A15 V3Ge (Pm-3n), neutral V vacancy, V-rich / DFT-r2SCAN / defect formation energy 2.1 eV
MoO3-II, H interstitial (H_{i}), in equilibrium with the phases into which the crystal would decompose / r2SCAN+rVV10 with HSE06 band edges (remark: further charges may be stable) / defect formation energy at mid-gap 0.00 eV
C2H6K3O8P(010) (No. 2), outermost layer O, subsurface K / r2SCAN+rVV10 / change in distance of the outermost O atoms from the slab midplane on relaxation -0.11 Å
Y2ZnO4(311) (No. 12), outermost layer ZnO (out of Y2ZnO4), subsurface Y2O3 (out of Y2ZnO4) and Y2ZnO4 / DFT-r2SCAN / change in distance of the outermost Zn atoms from the slab midplane on relaxation -0.34 Å / change in distance of the outermost O atoms from the slab midplane on relaxation -0.11 Å